Computed values

Rh2 Si1 [Pnma, #62], cleavage along the (100) plane, Co2Si-type structure, axes b < a < c, cut between atomic planes 0.72 Å apart, with Rh outermost on both sides by r2SCAN => broken-bond density 58.9 per nm², elastic stiffness C′_33 (x′_3 along the plane normal) 244 GPa